| Compound | Space group | Case | Method | Remark | Result |
|---|---|---|---|---|---|
| beta-Si3N4 | P63/m | interstitial N, charge -1, C1 symmetry, local vibrational mode: the 2nd highest of 2 found about its light atoms, mostly of atoms other than the defect's N, in a phonon gap | DFT (r2SCAN) | its lab check passed, but had no case like this; the structure may be metastable in r2SCAN; the defect has a further local mode, which wasn't calculated; may lie within the host's longitudinal optical band | harmonic wavenumber 765 cm-1; harmonic vibrational frequency with the defect's ¹⁴N replaced by ¹⁵N 764 cm-1 |
| α-cristobalite SiO<sub>2</sub>(101) surface with 4.9 single silanol groups per nm² | - | band of the bend of OH bonded to Si (mixed with the motion of the slab's own bonds; Si-O stretch of OH bonded to Si; 2 modes per cell) at the reacting site before the step O-H* + RuCp2 → O-Ru(C5H5)* + CpH, 1.6 nm² cell | rev-vdW-DF2 | such values missed their lab check in r2SCAN+rVV10 | intensity-weighted band center in the harmonic approximation 976 cm-1 |